Simulation summary

- NaBrF2 in P63/mmc, at 12 GPa: DFT (PBEsol) (remark: without LO-TO splitting) highest phonon wavenumber at q = 0 (without LO–TO splitting) 596 cm⁻¹
- PbGe<sub>2</sub>Si<sub>5</sub> in P3m1: DFT (r2SCAN) crystal density 4.484 g cm⁻³, average nearest-neighbor distance 2.415 angstrom, length of lattice vector a 3.972 angstrom, c 13.36 angstrom, ⟨d⟩ from the Pb site to its 4 NNs 2.635 angstrom
- CuB₂O₄ in No. 15: hybrid DFT (HSE06) (remark: not the ground state; without LO-TO splitting) highest phonon wavenumber at q = 0 (without LO–TO splitting) 1163 cm⁻¹
- RbAlO<sub>2</sub> in I-42d: mBEEF CBM effective mass 0.42 mₑ
- CaAl2Cu4 in I4/mmm: hybrid DFT (HSE06) (remark: doubtful: it includes the strain energy of another functional's geometry) formation energy -0.24 eV/atom
- Mn5Al3 in Im-3m: hybrid DFT (HSE06) near-Fermi-level density of states (DOS, window half-width ≈ 0.2 eV) 0.376 states/eV per atom, spin polarization near E<sub>F</sub> -47.40 %, Voigt–Reuss–Hill shear modulus 43.41 GPa, VRH Young's modulus 109.8 GPa, elastic stiffness c11 91.20 GPa, elastic stiffness c12 71.32 GPa
- ZnAlSiN<sub>3</sub> in P2<sub>1</sub>: MS-B86bl V/N 10.5 A^3/atom
- In<sub>3</sub>AlP<sub>3</sub>Sb in R3m: DFT (r2SCAN) lowest zone-center optical phonon frequency (negative if imaginary) 59.32 cm⁻¹